First-principles data

At the r²SCAN+rVV10 with HSE06 band edges level, Fm-3m CaO(100) on P41212 SiO2(001) shows a valence band step from SiO2 to CaO of 1.37 eV and a conduction band step from SiO2 to CaO of -0.877 eV.

At the r²SCAN+rVV10 with HSE06 band edges level, orthorhombic GdGaO3 (001) on top of cubic Si (110) (remark: 4f levels left out) shows a valence band step from Si to GdGaO3 of -3.86 eV and a conduction band step from Si to GdGaO3 of 0.847 eV.

According to r²SCAN+rVV10, tetragonal RuO2 (110) grown on tetragonal SrO2 (001) (remark: this method failed a lab check: work of separation) has a work of interfacial separation of 0.706 J m-2.

At the r²SCAN+rVV10 level, P-3m1 MgBr2(0001) on P63/mmc LaSeF(0001) shows a work of interfacial separation of 0.146 J m-2, a shortest nearest-neighbour distance across the interface of 2.88 Å and a potential step due to the interface dipole of -0.0751 eV.

At the r²SCAN+rVV10 with HSE06 band edges level, F-43m ZnS(110) on C2/c GdNbO4(010) (remark: 4f levels left out) shows a valence band step from GdNbO4 to ZnS of 2.28 eV and a conduction band step from GdNbO4 to ZnS of 0.499 eV.

According to HSE06 + spin-orbit coupling, the junction between In0.25Al0.75As0.3125Sb0.6875 and In0.3125Al0.6875As0.375Sb0.625 (substrate: InP(001)) has a conduction band step from In0.25Al0.75As0.3125Sb0.6875 to In0.3125Al0.6875As0.375Sb0.625 of 0.0293 eV, a calculated Eg(In0.25Al0.75As0.3125Sb0.6875) of 1.18 eV and a calculated Eg(In0.3125Al0.6875As0.375Sb0.625) of 1.17 eV.

According to r²SCAN, hafnium titanium iron antimonide (HfTi3Fe4Sb4) (Pm, monoclinic) has a calculated density of 8.23 g/cm³, an energy above the convex hull of competing phases of 120 meV atom⁻¹, a cohesive energy Ec of 4.37 eV per atom and a Fermi-level density of states of 0.35 per eV per atom.

At the r²SCAN level, the Ti-Zn compound Ti3Zn (Pm-3m, cubic) shows a bulk modulus B0 of 108 GPa.

According to r²SCAN+rVV10, cubic TaIr3 (100) grown on tetragonal ZrO2 (001) (remark: this method failed a lab check: work of separation) has a work of interfacial separation of 2.88 J m-2.

At the r²SCAN+rVV10 with HSE06 band edges level, hexagonal BeO (0001)A on top of hexagonal LiO (0001) shows a valence band step from LiO to BeO of -1.87 eV and a conduction band step from LiO to BeO of 3.36 eV.

At the r²SCAN+rVV10 with HSE06 band edges level, trigonal SnS2 (0001) on top of rhombohedral KErTe2 (10-14) (remark: 4f levels left out) shows a valence band step from KErTe2 to SnS2 of -2.28 eV and a conduction band step from KErTe2 to SnS2 of -1.65 eV.

According to r²SCAN, delta-hafnium(III) nitride has an ε_misfit on ZnO(0001) (best match with symmetry retained) of 1.1 %, a minimal coincident interface area (MCIA) with ZnO(0001) at 2% tolerance of 9.00 Å², a lattice mismatch strain with ZnO(0001) for the best simple match that retains symmetry of 1.1 % and a lattice mismatch strain with the ZnO(0001) substrate at the best simple match of 1.1 %.

According to GGA-PBEsol, scandium hafnium nitride (Sc6Hf2N) (Fm-3m, cubic) has a volume per atom of 20.5 Å3/atom.

At the r²SCAN level, F1 Hf1 N1 (P2_1/m, monoclinic) shows an energy released on reaction with solid Cu of 0.00 eV per Cu atom and a first-step mass gain due to Cu uptake of 0.0 %.

At the r²SCAN+rVV10 level, Fm-3m SrF2(110) on I-42d CuGaSe2(101), fit 2 shows a work of interfacial separation of 0.443 J m-2, a shortest nearest-neighbour distance across the interface of 1.87 Å and a potential step due to the interface dipole of -1.57 eV.

According to r²SCAN+rVV10, rhombohedral La4Ti3O12 (10-14) grown on orthorhombic BaTiO3 (100) has a work of interfacial separation of 1.67 J m-2, a shortest nearest-neighbour distance across the interface of 1.84 Å and a potential step due to the interface dipole of -0.777 eV.